* rhombohedral Al3NiTi2 (R-3m, no. 166): HISS lowest zone-centre optic mode frequency (negative when imaginary) 122.6 1/cm
* tetragonal WLaN2 (P4/mmm, no. 123): PET-OMat-S (machine-learned potential) lowest zone-centre optic mode frequency (negative when imaginary) 141.6 1/cm
* orthorhombic AlIn3P2 (Ibam, no. 72): GGA-PBEsol lowest zone-centre optic mode frequency (negative when imaginary) 19.75 1/cm
* Pb4SnSTe4 (R-3m), +1% biaxial strain in the (10-10) plane: GGA-PBEsol lowest zone-centre optic mode frequency (negative when imaginary) 26.86 1/cm
* orthorhombic In2ScGaN4 (Cmmm, no. 65): r²SCAN lowest zone-centre optic mode frequency (negative when imaginary) -54.75 1/cm
* orthorhombic MoCr2Nb2Ta (Cmmm, no. 65), -2.4% biaxial strain in the (010) plane: GGA-PBEsol lowest zone-centre optic mode frequency (negative when imaginary) 79.07 1/cm
* infinite-layer NiLaO2, -2.4% biaxial strain in the (001) plane: GGA-PBEsol lowest zone-centre optic mode frequency (negative when imaginary) 97.86 1/cm
* 2H-tantalum disulfide (P6_3/mmc, no. 194), -1.5% biaxial strain in the (0001) plane: rVV10 lowest zone-centre optic mode frequency (negative when imaginary) 24.95 1/cm
* monoclinic tetraarsenic pentasulfide (As4S5) (P2_1/m, no. 11), at 4 GPa: PET-MAD-S 1.6+D3(BJ) (machine-learned potential) lowest zone-centre optic mode frequency (negative when imaginary) 35.07 1/cm
* WTi3N4 (P3m1): GGA-PBEsol lowest zone-centre optic mode frequency (negative when imaginary) 56.99 1/cm
* trigonal Ga3InTe3S (P3m1, no. 156), +1% biaxial strain in the (0001) plane: r²SCAN+D3(BJ) lowest zone-centre optic mode frequency (negative when imaginary) 17.50 1/cm
* cubic ScLa3S (Pm-3m, no. 221): HSE lowest zone-centre optic mode frequency (negative when imaginary) 59.08 1/cm
* LaPdNiZn (R3m): r²SCAN lowest zone-centre optic mode frequency (negative when imaginary) 76.48 1/cm
* trigonal SnLaKF6 (P3, no. 143): HSE lowest zone-centre optic mode frequency (negative when imaginary) 36.46 1/cm
* Pt2Si (I4/mmm), -1% uniaxial strain along [001]: HSE lowest zone-centre optic mode frequency (negative when imaginary) 146.7 1/cm
* rhombohedral TiSi3C4 (R3m, no. 160), at 4 GPa: GGA-PBEsol lowest zone-centre optic mode frequency (negative when imaginary) 103.5 1/cm, lattice thermal conductivity at room temperature, averaged over x, y and z 129.9 W m⁻¹ K⁻¹, lattice contribution to the thermal conductivity normal to the c axis at room temperature 174.8 W m⁻¹ K⁻¹, κ_l,avg (300 K, no isotope scattering) 148.6 W m⁻¹ K⁻¹